First-principles data

According to r2SCAN+rVV10, the 121Sb Mössbauer effect in Bi2SbTe3 (P-3m1, no. 164) has an isomer shift (IS) at the Sb site relative to InSb of -3.02 mm/s, a Sb Mössbauer quadrupole coupling constant e²qQ of 2.99 mm/s, a zz component of the Sb electric-field-gradient tensor in its principal axis system of -6.81 ×10²¹ V/m² and an EFG asymmetry parameter η at the Sb site of 0.00. According to r2SCAN+U, Ti2V(PO4)3 (R-3c, no. 167) has a calculated direct gap Eg^dir of 0.22 eV. According to DFT-HSE06, Sr9As4S15 (R3m) has a calculated direct gap Eg^dir of 2.98 eV and a calculated band gap including spin-orbit coupling of 2.77 eV. According to DFT-r2SCAN, double perovskite Sr2TmRuO6 has an electron band mass of 0.98 m_0. According to DFT-r2SCAN, Mg8Rh2Au (C2/m, no. 12) has an unscreened Drude plasma energy of 5.02 eV, an unscreened plasma energy (minimum over polarisation directions) of 4.83 eV, a lowest bulk plasmon energy of 12.47 eV, a −ε1/ε2 at 633 nm of 0.36, a solar absorptance of an opaque sample of 32 % and a daylight transmission at 10 nm thickness of 25 %. At the r2SCAN+SOC level, CsLiN2H4S2O6 (P-1, no. 2) shows a valence-band spin splitting of 0.00 meV, a valence-band spin-splitting strength αv of 0.00 eV Å, an energy separation of the spin-split conduction bands of 0.00 meV and a conduction-band spin-splitting coefficient α of 0.00 eV Å. According to r2SCAN+U, Li2AgCrCl6 (R3, no. 146) has a formation energy relative to the convex hull of 20 meV/atom and a ρ_calc of 3.16 g cm⁻³. According to DFT-HSE06, Ni2CrTi3(PO4)6 (R3, no. 146) has a largest unsigned sphere-projected magnetic moment among chromium sites of 2.42 μB, a largest unsigned sphere-projected magnetic moment among nickel sites of 1.78 μB and a largest unsigned sphere-projected magnetic moment among titanium sites of 0.69 μB. At the r2SCAN+rVV10 shifted to the HSE06 gap level, Ca4NBr5 (C2/m) shows a long-wavelength index of refraction of 1.91, an optical dielectric constant of 3.66, a 589 nm refractive index of 1.97, a zero-frequency electronic birefringence Δn(0) of 0.008, an optical anisotropy Δn (589 nm) of 0.013 and an Abbe coefficient of 23. According to r2SCAN+rVV10, TlPbBr3 (R3c) has a zz component of the Tl electric-field-gradient tensor in its principal axis system of 4.26 ×10²¹ V/m², an EFG asymmetry parameter η at the Tl site of 0.00, a zz component of the Pb electric-field-gradient tensor in its principal axis system of 2.67 ×10²¹ V/m², an EFG asymmetry parameter η at the Pb site of 0.00, a zz component of the Br electric-field-gradient tensor in its principal axis system of 14.8 ×10²¹ V/m² and an EFG asymmetry parameter η at the Br site of 0.18. At the r2SCAN+rVV10 level, La6AuSe5 (C2/m, no. 12) shows a La 5d contribution to N(EF) in states per eV per La atom of 0.73, a La 4f contribution to N(EF) in states per eV per La atom of 0.12, an Au 5d contribution to N(EF) in states per eV per Au atom of 0.046 and a Se 4p contribution to N(EF) in states per eV per Se atom of 0.071. At the DFT-r2SCAN level, V3Cr2Pd (P4/mmm, no. 123) shows a ρλ along the worst axis of 22.5 ×10⁻¹⁶ Ω m² and a spin polarization of the current of 8 %.